We ran PET-OMat-S (machine-learned potential) on monoclinic indium aluminum gallium antimonide InAlGa₆Sb₈ (space group Pm) (middle pair) and found that its pair interaction energy E_int (negative values indicate attraction) is 0.002 eV.
When Sc2Co7NiAl2 (space group Cmm2) (close pair) is calculated with HSE06 (remark: doubtful: it includes the strain energy of another functional's geometry), the pair interaction energy E_int (negative values indicate attraction) is 0.198 eV.
When AlFe9Si6 (space group Amm2) (close pair) is calculated with HSE06 (remark: doubtful: it includes the strain energy of another functional's geometry), the pair interaction energy E_int (negative values indicate attraction) is 0.236 eV.
When orthorhombic CoRh₇Al₈ intermetallic (space group Cmmm) (middle pair) is calculated with MACE-MPA-0 (machine-learned potential), the pair interaction energy E_int (negative values indicate attraction) is 0.000 eV.
We ran r2SCAN+SOC on Pd8Al7Ir (space group P1) (close pair) (remark: doubtful: it includes the strain energy of another functional's geometry) and found that its pair interaction energy E_int (negative values indicate attraction) is -0.789 eV.
When monoclinic Zr₂Sn₄S₅ClSe₆ (space group Pm) (small pair separation) is calculated with PET-MAD-S 1.6+D3(BJ) (machine-learned potential), the pair interaction energy E_int (negative values indicate attraction) is 0.581 eV.
We ran PBEsol on In4Al7GeP12 (space group P1) (close pair) (remark: doubtful: the reference from which the result counts may be unsound) and found that its pair interaction energy E_int (negative values indicate attraction) is -0.244 eV.
When monoclinic magnesium aluminum germanide Mg₄Al₇Ge (space group C2) (widely separated impurity pair) is calculated with HISS (remark: doubtful: it includes the strain energy of another functional's geometry), the pair interaction energy E_int (negative values indicate attraction) is -0.133 eV.